Calculated properties

1. Ga4CuCoSc2 (Amm2): r²SCAN (remark: metallic, and in good metals electrons carry most of the heat) ratio of bulk modulus to shear modulus 1.72, longitudinal speed of sound 5.57 km s⁻¹, sound velocity vT (shear mode) 3.19 km s⁻¹, average speed of sound 3.55 km s⁻¹, θD 423 K, minimum lattice thermal conductivity κ_min 1.1 W m⁻¹ K⁻¹
2. Al2B3O8H (Pnma): r²SCAN ratio of bulk modulus to shear modulus 1.82, longitudinal speed of sound 5.95 km s⁻¹, sound velocity vT (shear mode) 3.36 km s⁻¹, average speed of sound 3.73 km s⁻¹, θD 479 K, minimum lattice thermal conductivity κ_min 1.3 W m⁻¹ K⁻¹
3. Nb2NiO6 (P321): r2SCAN+U ratio of bulk modulus to shear modulus 2.12, longitudinal speed of sound 7.53 km s⁻¹, sound velocity vT (shear mode) 4.05 km s⁻¹, average speed of sound 4.52 km s⁻¹, θD 605 K, minimum lattice thermal conductivity κ_min 1.8 W m⁻¹ K⁻¹
4. C9H14Br2N4 (P2_1/m): r2SCAN+rVV10 ratio of bulk modulus to shear modulus 2.17, longitudinal speed of sound 3.38 km s⁻¹, sound velocity vT (shear mode) 1.81 km s⁻¹, average speed of sound 2.02 km s⁻¹, θD 276 K, minimum lattice thermal conductivity κ_min 0.82 W m⁻¹ K⁻¹